Simulation summary

elemental ruthenium in P63/mmc, (0001) cleavage through a layer of substitutional Ga on Ru sites, 1 Ga per 4 primitive in-plane unit cells (planar density 3.95 × 10¹⁴ cm⁻²), electrically neutral cell, fracture plane between layers initially 2.13 Å apart by r²SCAN (remark: r2SCAN probably overstates the clean faces' magnetism) -> maximum local magnetic moment at large rigid separation 0.65 Bohr magnetons
copper in Fm-3m, free-standing (111) slab, 3.1 nm thick,, 15-atomic-layer slab, ordered O adsorption on the top side at a coverage of 9 × 10¹⁴ atoms/cm² by r²SCAN (remark: magnetic here, unlike the bulk, perhaps spuriously; functionals differ widely on its moments) -> largest local magnetic moment on any atom 0.30 Bohr magnetons, lowest signed atom-resolved magnetic moment (positive along the largest moment) 0.00 Bohr magnetons, Σμ_i over all atoms in the 31-atom cell 0.54 Bohr magnetons
AlN in F-43m, cleavage on the (100) plane, cut between atomic planes 1.09 Å apart, with N outermost on one side and Al on the other by r²SCAN -> largest magnetic moment on any atom after rigid separation by 1.05 Å 0.23 Bohr magnetons, largest magnetic moment on any atom after rigid separation by 1.4 Å 0.58 Bohr magnetons, largest magnetic moment on any atom after rigid separation by 1.9 Å 0.85 Bohr magnetons, largest magnetic moment on any atom after rigid separation by 2.6 Å 0.89 Bohr magnetons, largest magnetic moment on any atom after rigid separation by 3.6 Å 0.92 Bohr magnetons
titanium in P63/mmc, free-standing (10-10) slab, 0.76 nm thick,, 6 atomic planes, both surfaces ending in Ti 0.85 Å above the adjacent plane as cut by PBEsol on rescaled r²SCAN geometries (remark: a lower magnetic state may have been missed; the relaxation wasn't fully converged; functionals differ widely on its moments) -> largest local magnetic moment on any atom 0.13 Bohr magnetons, lowest signed atom-resolved magnetic moment (positive along the largest moment) 0.01 Bohr magnetons, Σμ_i over all atoms in the 6-atom cell 0.38 Bohr magnetons
molybdenum in Im-3m, (100) cleavage through a layer of substitutional V on Mo sites, 1 V per 4 primitive in-plane unit cells (planar density 2.52 × 10¹⁴ cm⁻²), electrically neutral cell, fracture plane between layers initially 1.58 Å apart by r²SCAN (remark: r2SCAN probably overstates the clean faces' magnetism) -> maximum local magnetic moment at large rigid separation 2.01 Bohr magnetons
elemental silicon in Fd-3m, (111) cleavage through a layer of interstitial Fe, 1 Fe per 4 primitive in-plane unit cells (planar density 1.95 × 10¹⁴ cm⁻²), electrically neutral cell, fracture plane between layers initially 2.36 Å apart by r²SCAN -> largest magnetic moment on any atom after rigid separation by 0.25 Å 2.05 Bohr magnetons, largest magnetic moment on any atom after rigid separation by 0.45 Å 2.16 Bohr magnetons, largest magnetic moment on any atom after rigid separation by 0.53 Å 2.21 Bohr magnetons, largest magnetic moment on any atom after rigid separation by 0.65 Å 2.29 Bohr magnetons, largest magnetic moment on any atom after rigid separation by 0.9 Å 2.48 Bohr magnetons, largest magnetic moment on any atom after rigid separation by 1.4 Å 2.86 Bohr magnetons
tantalum disilicide in P6222, free-standing [2-1-10] nanowire (d = 1.18 nm), 36 atoms/cell, cell formula Ta12Si24 by r²SCAN (remark: partly reconstructed from the ideal cut; magnetic here, unlike the bulk, perhaps spuriously) -> largest local magnetic moment on any atom 0.18 Bohr magnetons, lowest signed atom-resolved magnetic moment (positive along the largest moment) -0.04 Bohr magnetons, Σμ_i over all atoms in the 36-atom cell 0.22 Bohr magnetons